Simulation summary

Formula, System, Method, Remark, Arrhenius parameter Ea for the rate constant from the adsorbed state at 250 °C [eV], log10(k/s⁻¹) from the adsorbed state at 250 °C, log10 of the reverse rate constant in s⁻¹ at 250 °C, log10 of the reaction probability at 250 °C
amorphous SiO2 with 4.1 OH/nm², "reaction [C5H13O2Si]* + Mo(cht)(CO)3 → [C5H13O2Si]Mo(cht)(CO)2* + CO (Mo(cht)(CO)3 = tricarbonyl(cycloheptatriene)molybdenum) at a full inhibitor layer of trimethoxy(propyl)silane (bound by Si(nPr)(OMe)3 + H* → SiC5H13O2* + CH4O; 2.8 per nm²), 1.45 nm² cell, gas at 10 Pa", transition-state theory on rev-vdW-DF2//r2SCAN+rVV10, not checked against measurements; an unconfirmed saddle; one patch of a glass that a learned potential made; the slab has a lower form; with estimated vibrations, 1.91, -5.8, 11.8, -19.5